At the GGA-PBEsol level, zinc-blende Si$_{0.5}$Ge$_{0.5}$ (space group F-43m) ((001) in-plane biaxial strain of +1.6%, no out-of-plane cell relaxation) (remark: doubtful) shows a static dielectric constant of 15.7. According to GGA-PBEsol, ordered HfSn$_{0.5}$Si$_{0.5}$O$_4$ (space group I-4m2) (remark: doubtful: two programs disagree under PBEsol) has a static dielectric constant of 34.9. According to GGA-PBEsol, ordered AlAs$_{0.5}$P$_{0.5}$ (space group R3m) (under biaxial strain of +1% in the (11-20) plane) has a static dielectric constant of 11.1. According to GGA-PBEsol, ordered Mg$_{0.75}$Cd$_{0.25}$O (space group Pm-3m) ((110) in-plane biaxial strain of +2%, no out-of-plane cell relaxation) has a static dielectric constant of 23.5. At the GGA-PBEsol level, CdSe (space group F-43m) (lattice parameters set to CdS values) (remark: doubtful) shows a static dielectric constant of 10.2. In experiments on unstrained CdSe (hexagonal, P63mc), the static permittivity is 10. According to GGA-PBE, BInN$_2$ (space group P3m1) (under an applied pressure of 6 GPa) (remark: doubtful) has a static dielectric constant of 25.3. According to GGA-PBEsol, AlInN$_3$Y (space group P3m1) has a static dielectric constant of 40.1. At the r²SCAN level, Al$_2$N$_3$Sc (space group P6$_3$mc) (under +2.25% shear between [1-100] and [11-20]) shows a static dielectric constant of 10.1. According to GGA-PBEsol, ceria (CeO$_2$) (under biaxial strain of +0.5% in the (001) plane) (remark: doubtful: the differences between the cells may be largely numerical noise or rounding) has a static dielectric constant of 29.1. In the lab, unstrained CeO2 (Fm-3m) shows a static permittivity of 26 (bulk). At the LDA level, B$_3$InN$_4$ (space group P-43m) shows a static dielectric constant of 12.7. According to GGA-PBEsol, AlCoO$_3$ (space group R-3) (under an applied pressure of 3 GPa) (remark: doubtful) has a static dielectric constant of 12.4. At the r²SCAN level, ordered Sn$_{0.5}$GeSi$_{1.5}$N$_4$ (space group Pm) (under biaxial strain of +2.4% in the (010) plane) shows a static dielectric constant of 9.5. According to GGA-PBEsol, LiBeN (space group P21/c) has a static dielectric constant of 9.4. At the GGA-PBE level, NaLiTa2O4 (space group P-3m1) shows a static dielectric constant of 13.0. At the r²SCAN level, Cs2ClBr (space group R-3m) shows a static dielectric constant of 5.3. At the GGA-PBE level, Sc3InN4 (space group C2/m) (+0.75% biaxial strain in the (001) plane) shows a static dielectric constant of 53.1.